otherwise H-saturated Si(110), reaction I* + H* → HI(g) (recombinative desorption) at two top atoms that surface each other across a trough (Si-I and Si-H), slab model with a 1.25 nm² lateral cell
functional: rev-vdW-DF2//r2SCAN+rVV10
remark: r2SCAN+rVV10 missed its lab check on barriers; no saddle was found
forward reaction barrier, E_a,fwd: 3.11 eV

amorphous Al2O3 with 7.2 OH per nm², reaction O-H* + Mo(cht)(CO)3 → O-Mo(CO)3(cht·H)* (Mo(cht)(CO)3 = tricarbonyl(cycloheptatriene)molybdenum), 1.11 nm² cell
functional: HSE06-D3(BJ)//r2SCAN+rVV10
remark: r2SCAN+rVV10 missed its lab check on barriers; a lower path may exist; one patch of a glass that a learned potential made; the slab has a lower form
reaction barrier from the adsorbed state: 1.47 eV
apparent barrier (transition state vs. separated reactants): 0.27 eV

otherwise H-covered 4H-SiC(000-1) with bilayer steps, reaction F* + H* → HF(g) (recombinative desorption) at an atom of a step's edge and a top atom bonded to it (Si-F and C-H), 2.62 nm² cell
functional: HSE06-D3(BJ)//r2SCAN+rVV10
remark: r2SCAN+rVV10 missed its lab check on barriers; the saddle may be that of another motion
forward reaction barrier, E_a,fwd: 4.02 eV
reverse activation barrier measured from the adsorbed final state: 0.00 eV
effective energy barrier including the desorption step (largest climb from any state to any later state): 4.34 eV

α-cristobalite SiO2(101) with a single-silanol density of 4.9 nm⁻², reaction O-H* + GeMe4 → O-GeMe3* + CH4 (first ligand exchange), simulation box cross-sectional area: 1.63 nm2
functional: r2SCAN+rVV10
remark: this method missed its lab check on barriers
reaction barrier with respect to the adsorbed initial state: 1.58 eV
ΔE‡ relative to separated reactants: 1.13 eV
E(TS) − E(adsorbed products): 2.47 eV
overall E_a (max. rise from any state to a later state, incl. desorption): 1.58 eV

amorphous HfO2 with 6.7 OH per nm², reaction PH3 → PH2* + H*, 1.19 nm² cell
functional: rev-vdW-DF2//r2SCAN+rVV10
remark: r2SCAN+rVV10 missed its lab check on barriers; a lower path may exist; one patch of a glass that a learned potential made; other bonds change too
reaction barrier from the adsorbed state: 1.93 eV
apparent barrier (transition state vs. separated reactants): 1.42 eV

otherwise clean silicon (001)-(2×1) surface whose top atomic layer is germanium, reaction SiHCl* → SiCl* + H* (decomposition of an adsorbed fragment; the group's H moves to a surface Ge atom that is bonded to its site) bridging neighbouring atoms of two dimers in one row (Ge and Ge), slab model with a 2.36 nm² lateral cell
functional: rev-vdW-DF2//r2SCAN+rVV10
remark: r2SCAN+rVV10 missed its lab check on barriers; a state with two lone dangling bonds may have a lower, spin-polarized form
barrier height with respect to the start of the path: 0.90 eV
reverse activation barrier E_a(rev): 0.78 eV

otherwise H-terminated Ge0.875Sn0.125(001)-(2×1), coherently strained to Ge (−1.9% strain), reaction SiHCl3(g) → SiHCl2* + Cl* (dissociative adsorption) at the two atoms of one dimer (bare Ge and bare Ge), slab model with a 2.56 nm² lateral cell
functional: r2SCAN+rVV10
remark: this method missed its lab check on barriers; a barrierless path may exist; one random arrangement of the alloy
energy barrier measured from the adsorbed state: 0.42 eV
apparent activation energy (TS relative to the separated reactants): 0.03 eV
reverse activation barrier E_a(rev): 1.55 eV
max(E_j − E_i) over all states i and later states j of the reaction path: 0.42 eV

bare (110) face of tungsten, reaction BuCHCH2 → C6H11* + H* (by C-H scission; BuCHCH2 = 1-hexene), 1.13 nm² of surface per supercell
functional: rev-vdW-DF2//r2SCAN+rVV10
remark: r2SCAN+rVV10 missed its lab check on barriers
reaction barrier from the adsorbed state: 0.28 eV
apparent barrier (transition state vs. separated reactants): -1.81 eV

clean TiN(100), reaction Mo(cht)(CO)3 → C10H7MoO3* + H* (by C-H scission, on the surface's metal atoms; Mo(cht)(CO)3 = tricarbonyl(cycloheptatriene)molybdenum), 1.16 nm² of surface per supercell
functional: r2SCAN+rVV10
remark: this method missed its lab check on barriers; the adsorbed molecule has a nearly broken bond
reaction barrier from the adsorbed state: 1.60 eV

β-Si3N4 (0001) slab with 6.0 surface NH2 and 6.0 surface NH per square nanometer, etch step (*N)2SiF2 + H(g) → (*N)SiHF2 + *N• (H• breaking the Si-N back bond, from the Si side; once the site has reacted with 1 HF; the site also has a dative bond to *NH2), periodic surface cell, 1.50 nm² in area
functional: r2SCAN+rVV10
remark: this method missed its lab check on barriers; a lower path may exist; semilocal DFT tends to lower or remove radicals' barriers
energy barrier from the adsorbed state: 0.44 eV
energy of the transition state relative to the isolated reactants: 0.28 eV
barrier height for the reverse reaction: 0.03 eV
largest cumulative energy rise between any state and a later one on the reaction pathway: 0.44 eV

bare Si0.75Ge0.25(001)-2×1 surface, epitaxially strained to silicon (−1.0%), reaction As (adatom) + Si (top layer) → As (top layer) + Si (adatom) (an adatom's exchange into the top layer), slab model with a 2.36 nm² lateral cell
functional: r2SCAN+rVV10
remark: not checked against measurements; a bare dimer is flat rather than buckled in some state; one random arrangement of the alloy
forward reaction barrier, E_a,fwd: 1.34 eV
reverse activation barrier E_a(rev): 1.18 eV

monoclinic ZrO2(-111) with a bridging hydroxyl coverage of 4.5 OH/nm², reaction O-H* + O-Zr(C5H5)(NMe2)2* → (O)2Zr(C5H5)(NMe2)* + HNMe2 (later ligand exchange; following O-H* + ZrCp(NMe2)3 → O-Zr(C5H5)(NMe2)2* + HNMe2; the grafted Zr is bonded to two O of the surface), slab model with a 1.33 nm² lateral cell
functional: HSE06-D3(BJ)//r2SCAN+rVV10
remark: r2SCAN+rVV10 missed its lab check on barriers; a higher saddle may lie on the way; may be largely strain
forward reaction barrier, E_a,fwd: 0.76 eV
reverse activation barrier measured from the adsorbed final state: 0.65 eV

clean (11-20) surface of InN, reaction Si (adatom) + In (top layer) → Si (top layer) + In (adatom) (an adatom's exchange into the top layer), slab model with a 1.40 nm² lateral cell
functional: RPBE//r2SCAN+rVV10
remark: not checked against measurements
forward reaction barrier, E_a,fwd: 0.04 eV
reverse activation barrier E_a(rev): 2.35 eV

a-Ta2O5 with a surface OH coverage of 4.7 per nm², reaction O-H* + HfCpCl3 → O-Hf(C5H5)Cl2* + HCl (HfCpCl3 = trichloro(cyclopentadienyl)hafnium), 1.27 nm² of surface per supercell
functional: r2SCAN+rVV10
remark: this method missed its lab check on barriers; includes a surface proton's move; one patch of a glass that a learned potential made; other bonds change too; the slab has a lower form
reaction barrier from the adsorbed state: 1.01 eV

Ge(001)-2×1:H with one P substituent at the partner site of the first atom's dimer, reaction H* + H* → H2(g) (recombinative desorption) at neighbouring atoms of two dimers in one row (Ge-H and Ge-H), P site unoccupied by H, 2.56 nm² periodic cell
functional: HSE06-D3(BJ)//r2SCAN+rVV10
remark: r2SCAN+rVV10 missed its lab check on barriers
forward reaction barrier, E_a,fwd: 1.72 eV
reverse activation barrier measured from the adsorbed final state: 0.29 eV